Calculated properties

In4IrCu [#123] by r2SCAN (remark: doubtful) → energy of mixing ΔE_mix (reference states: IrIn2 and CuIn2, both in space group Fm-3m) -7.738 meV/atom